| formula | symmetry | system | functional | remark | surface energy [J/m²] |
|---|---|---|---|---|---|
| (001)-oriented tetragonal MoO2 surface | - | 7.9 Å film | PBEsol | - | 1.27 |
| (11-20)-oriented Al1 In2 Sb3 surface | P3m1, trigonal | 4.5 Å film | PBE | doubtful: it includes the strain energy of another functional's geometry | 0.30 |
| (11-20)-oriented Al1 Ga1 In1 P3 surface | P3m1, trigonal | 4.0 Å film | LDA | doubtful: it includes the strain energy of another functional's geometry | 0.75 |
| (010)-oriented Ge1 Ni1 Pt1 Si1 surface | Pmc2_1, orthorhombic | 18.0 Å film | LDA | doubtful: it includes the strain energy of another functional's geometry | 2.10 |